* CsRbTeCl2F4 in P-1: r2SCAN bulk modulus 10 GPa
* scandium aluminum nitride Sc6Al2N in Fm-3m, no. 225: r2SCAN bulk modulus 83 GPa
* BrLuO4W in P4/nmm, no. 129: r2SCAN density 5.73 g/cm³, cohesive energy 6.26 eV/atom
* BaGaLiMgN4Si in I-4, no. 82: r²SCAN+rVV10 net moment 0.0 μB/atom
* strontium calcium aluminum nitride SrCa2Al2N4 in C2, no. 5: r2SCAN net moment 0.0 μB/atom
* barium carbide Ba2C3 in Pnnm, no. 58: r²SCAN+rVV10 theoretical band gap 0.3 eV
* intermetallic Ti4Co9Al3 in Pm-3m, no. 221: r2SCAN shear modulus 109 GPa, Young's modulus 269 GPa
* strontium aluminum carbide SrAl2C2 in I4/mmm, no. 139, (0 0 1)-oriented surface: r2SCAN work function 1.8 eV
* Y3PuGe3 in C2: r2SCAN density 6.95 g/cm³, cohesive energy 4.80 eV/atom, states at Fermi level 0.13 per eV per atom
* In4Ga8O15(AsO4)2 in P321: HSE06 theoretical band gap 2.7 eV
* CaGeLu2Rh2Si2 in Cmcm, no. 63: r2SCAN shear modulus 66 GPa, Young's modulus 164 GPa
* WB (tungsten monoboride) in Pnma, no. 62, (2 1 1)-oriented surface: r2SCAN work function 4.5 eV
* SiC in P63mc: HSE06 theoretical band gap 3.3 eV; vs measured: SiC (3C): band gap = 2.3 eV (indirect; same value listed for 0 K and room temperature)
* Fe2NiAl3 in Pmmm: r2SCAN net moment 0.0 μB/atom
* bismuth magnesium iron oxide BiMg2FeO6 in R3, no. 146: HSE06 energy of formation -1.8 eV/atom
* IrPt2Cu2 in P21/m: PBEsol net moment 0.0 μB/atom